Computed values

We ran HSE on GeSc2Te4 [#82] and found that its computed band-gap energy is 0.90 eV.
We ran HSE on ordered Hg0.25Zn0.75Se0.5Te0.5 [#160] and found that its computed band-gap energy is 0.46 eV.